Calculated properties

| compound | symmetry | system | method | remark | result |
|---|---|---|---|---|---|
| P_Si + H near the 4H-SiC/SiO₂ interface (polar faces) | - | 4H-SiC(0001) Si-face/SiO₂, interface no. 1, 0.8 Å on the semiconductor side | HISS | one site in one model; not checked against measurements | binding energy (positive if bound) relative to a free H atom (charge +1 before and after) 2.57 eV; binding energy (positive if bound) relative to a free H atom (Fermi level at the VBM of 4H-SiC) 3.75 eV; binding energy (positive if bound) relative to a free H atom (Fermi level at mid-gap of 4H-SiC) 2.57 eV |
| InGaZnO4 | P2/m | Hf on In's site next to a vacancy of Ga, with its cations ordered, on the In site with 6 O neighbours at a mean 2.19 Å, net spin 1 μB at charge +1 and 2 μB at charge 0, in a metastable form at charge +1 | HISS | may be a broken-symmetry spin state; one charge is never the lowest (negative U); the carrier changes its orbital on the way; such barriers missed their lab check, and real ones can be far lower | Marcus capture barrier (hole capture at charge 0) 0.02 eV |
| amorphous HfAl₂O₅ with one added Ni atom | - | q = 0, average of the lowest-energy sites of the cells | r²SCAN | not checked against measurements; a learned potential made the glass | solution energy (against bulk Ni) 1.89 eV; solution energy (against a free Ni atom) -2.70 eV |
| clean Au(111) single-crystal surface | - | ordered monolayer of the amine C10H6F17N (R-NH2 → RNH2*, R = 1H,1H,2H,2H-perfluorodecyl) | optB88-vdW on rev-vdW-DF2 geometries | this kind of calculation missed its lab check; without the herringbone reconstruction | packing density with the lowest energy per molecule (out of 2.29, 2.75 and 3.43) 2.75 molecules/nm² |
| cubic BAs | F-43m | Cr on B's site, in its lowest form at each charge | HSE | not checked against measurements | isotropic principal value of the elastic dipole (positive if it expands the crystal) (charge +1, Fermi level at the valence band top) 14.5 eV |
| a-InGaZnO (In:Ga:Zn = 2:1:1) | - | In atom (bonded to 5 O; to 6 O without the defect; 2.66 Å from the defect) at an O vacancy holding two H (charge +2; as one H on metal and a hydroxyl; the missing O was bonded to 1 In, 2 Ga and 1 Zn; nearest metals Ga at 1.7 Å, Zn at 2.0 Å, In at 2.2 Å, Ga at 2.9 Å and In at 3.8 Å) | LAK on r²SCAN geometries | such values missed their lab check, which had only other elements; a learned potential made the glass | quadrupole coupling C_Q of ¹¹⁵In -201 MHz |
| OH-covered Si(111), one OH per surface Si, after OH→Cl exchange of 7.8 groups per nm² | - | 1.15 nm² surface cell | r²SCAN+rVV10 | - | number of broken back bonds in the cell 0 |
| Zr | P63/mmc | Sc on Zr's site at the prismatic ⟨a⟩ edge dislocation, Burgers vector 1/3⟨11-20⟩, line along [0001], glide plane (1-100), one defect per 10.2 Å of line | RPBE on PBEsol geometries | the same calculation in r2SCAN missed its lab check in other metals; only the best place tried, as it's hardly bound or is repelled | binding energy to the dislocation (positive if they attract) 0.01 eV |
| Ir(111) covered by a quarter monolayer of fcc-hollow O in a (2×2) structure | - | band of the Ru-C stretch of CH bonded to two C and Ru (mixed with the skeletal bend at C bonded to three C and Ru; skeletal bend at CH bonded to two C and Ru; 5 modes per cell) at the reacting site after the step Ru(EtCp)2 → C14H17Ru* + H* (Ru(EtCp)2 dissociates at a C-H bond of an ethyl's CH3), cell area 1.0 nm² | rev-vdW-DF2 | such values missed their lab check in r2SCAN+rVV10; the product may have lower forms | harmonic wavenumber (intensity-weighted mean) 392 cm-1 |
| aluminum nitride (AlN) | - | defect pair of substitutional O on the N site and substitutional Zr on the Al site (O_N–Zr_Al), charge 0, spin 1, about Cs symmetry, nucleus: Al with 4 N at 1.87 to 1.91 Å, 2.9 Å from the atom with the most spin, mean of 2 alike | r²SCAN on HSE06 geometries | the ground state is unsure | quadrupole coupling eQVzz/h of ²⁷Al -2.41 MHz; net spin on the atom (in its Voronoi cell) 0.047 electrons |
| ordered Hf₀.₅Zr₀.₅O₂ | No. 2 | Ag interstitial (Agᵢ), chemically ordered alloy | r²SCAN with HSE06 band edges | a further charge may be stable; a lower state may be missing; the carriers may be the host's own | highest stable charge 3 e; lowest stable charge -1 e |
| gaseous TaF4(NiPr2) | - | name: (diisopropylamido)tetrafluorotantalum | PBE0-D3(BJ)//ωB97X-D3(BJ) | not checked against measurements | vertical ionization energy 9.33 eV; vertical electron affinity 0.22 eV; adiabatic electron affinity 0.66 eV; anion vertical detachment energy 1.44 eV |